compound  system  method  remark  O 1s BE shift (initial state only) vs. mean O BE of the defect-free film [eV]  initial-state contribution to the O 1s binding energy shift, referenced to the same atom with no defect present [eV]
a-In–Ga–Zn–O with cation ratio In:Ga:Zn = 3:1:1  O atom (bonded to 4 In; 3.42 Å from the defect) at an O vacancy (charge +2; the missing O was bonded to 4 In; nearest metals In at 2.3 Å, In at 2.4 Å, In at 2.5 Å, In at 2.6 Å and In at 3.6 Å)  r²SCAN  not checked against measurements; a learned potential made the glass; without the cell's charged background, about 0.2 eV higher per unit of positive charge; with the core hole its sign may differ  0.33  0.30
amorphous In-Ga-Zn oxide (In:Ga:Zn = 1:1:4)  O atom (bonded to 1 Ga and 3 Zn; 2.93 Å from the defect) at an O vacancy holding one H (charge +1; as H on metal; the missing O was bonded to 1 In and 3 Zn; nearest metals Zn at 1.9 Å, Zn at 1.9 Å, Zn at 1.9 Å, In at 2.4 Å and Zn at 3.4 Å)  r²SCAN  not checked against measurements; a learned potential made the glass; without the cell's charged background, about 0.2 eV higher per unit of positive charge; with the core hole its sign may differ  -0.10  0.29
InGaZnO4 in the amorphous phase  O atom (bonded to 2 Ga and 1 Zn; 3.01 Å from the defect) at an O vacancy holding two H (charge 0; as two H on metals; the missing O was bonded to 1 In and 2 Ga; nearest metals Ga at 2.0 Å, Ga at 2.0 Å, In at 2.4 Å, Zn at 2.9 Å and Zn at 3.0 Å)  r²SCAN  not checked against measurements; a learned potential made the glass; with the core hole its sign may differ  0.47  0.26
amorphous In-Ga-Zn oxide (In:Ga:Zn = 1:3:6)  O atom (bonded to 1 In and 2 Zn; 3.36 Å from the defect) at interstitial H (charge -1; as a hydroxyl; nearest metals Zn at 2.4 Å, Zn at 2.7 Å, In at 2.7 Å, In at 2.7 Å and In at 2.8 Å)  r²SCAN  not checked against measurements; a learned potential made the glass; metals trap two of the electrons, and in HSE06 such forms are almost never as stable as charge +1; includes a lasting rearrangement of the glass; without the cell's charged background, about 0.2 eV higher per unit of positive charge; with the core hole its sign may differ  -0.56  0.05
a-In–Ga–Zn–O with cation ratio In:Ga:Zn = 5:1:3  O atom (bonded to 1 In and 3 Zn; 3.49 Å from the defect) at an O vacancy holding one H (charge +1; as H on metal; the missing O was bonded to 3 In and 1 Zn; nearest metals In at 2.0 Å, In at 2.4 Å, In at 2.5 Å, Zn at 2.9 Å and In at 3.4 Å)  r²SCAN  not checked against measurements; a learned potential made the glass; the structure isn't a minimum in HSE06; without the cell's charged background, about 0.2 eV higher per unit of positive charge; with the core hole its sign may differ  -0.17  0.07
a-In–Ga–Zn–O with cation ratio In:Ga:Zn = 2:2:1  O atom (bonded to 3 In and 1 Ga; 3.38 Å from the defect) at interstitial H (charge -1; as H on metal; nearest metals Zn at 1.9 Å, In at 1.9 Å, In at 2.1 Å, In at 3.2 Å and In at 3.3 Å)  r²SCAN  not checked against measurements; a learned potential made the glass; usually not the lowest form at this charge; without the cell's charged background, about 0.2 eV higher per unit of positive charge; with the core hole its sign may differ  -0.43  -0.04
amorphous In-Ga-Zn oxide (In:Ga:Zn = 2:1:2)  O atom (bonded to 1 In, 1 Ga and 1 Zn; 2.50 Å from the defect) at interstitial H (charge +1; as a hydroxyl; nearest metals Ga at 2.4 Å, In at 2.4 Å, In at 2.7 Å, Zn at 2.8 Å and Zn at 3.0 Å)  r²SCAN  not checked against measurements; a learned potential made the glass; without the cell's charged background, about 0.2 eV higher per unit of positive charge; with the core hole its sign may differ  -0.35  -0.01
amorphous In-Ga mixed oxide with a molar In-to-Ga ratio of 1:5  O atom (bonded to 1 In and 2 Ga; 3.16 Å from the defect) at interstitial H (charge -1; as a hydroxyl; nearest metals Ga at 2.4 Å, Ga at 2.4 Å, In at 2.5 Å, In at 2.6 Å and Ga at 3.0 Å)  r²SCAN  not checked against measurements; a learned potential made the glass; metals trap two of the electrons, and in HSE06 such forms are almost never as stable as charge +1; without the cell's charged background, about 0.2 eV higher per unit of positive charge; with the core hole its sign may differ  -0.44  0.05